Cs2LiGaF6 (space group R3m) by r²SCAN (remark: without LO-TO splitting) -> highest Γ-point phonon frequency 514 cm-1
Cs6HgSe4 (space group P63mc) by r²SCAN+rVV10 -> volume 41 Å³/atom
Sm3AuSnS7 (space group P63) by r²SCAN -> mass density 6.10 g/cm^3, energy relative to competing phases 14 meV atom⁻¹
α-WO3 (space group P4/ncc) by r²SCAN, of the electrons alone, at long wavelengths -> RI 2.429, birefringence 0.504 [lab value: WO3 (P21/c): refractive index = 2.5 (single crystal, 298 K, mean of principal indices, modified Chaulnes method), size of the birefringence = 0.42 (single crystal, 298 K, maximum birefringence, modified Chaulnes method)]
CsSc(CO3)2 (space group R-3m) by HSE06, of the electrons alone, at long wavelengths -> birefringence 0.192, RI 1.622
SmSCl (space group Pmmn) by HSE06 (remark: 4f levels left out) -> computed band gap 3.7 eV
Mg2RuRh (space group Fm-3m), wavelength: 633, thickness: 10 by PBEsol, from the optical spectrum -> Drude plasma frequency 6.65 eV
ordered CaMg0.5Cd0.5 (space group P4/mmm) by r²SCAN -> mass density 3.06 g/cm^3, energy relative to competing phases 13 meV atom⁻¹, atomization energy per atom 1.97 eV per atom, DOS at the Fermi level 0.67 per eV per atom